1. clean Ru(0001), S atom (bonded to C, and to Ru of the surface) of intact adsorbed COS, coverage 0.99 per nm²: r²SCAN+rVV10 (remark: at best metastable, as a reacted form is lower) d_S-C 1.59 Å, S(adsorbate)-Ru(surface) bond distance 2.41 Å, vertical position with respect to the top non-H surface atom prior to adsorption 2.4 Å